Calculated properties

Pd6InBi2 (space group P-62m) was studied in PBEsol, where its C33 equals 150.9 GPa, its C44 equals 35.67 GPa, its Poisson's ratio (Voigt–Reuss–Hill average) equals 0.382, its longitudinal sound speed in the polycrystalline material equals 3.890 km s⁻¹, its transverse wave speed c_T in a polycrystalline solid equals 1.703 km s⁻¹ and its θ_D from elastic constants equals 220.1 K.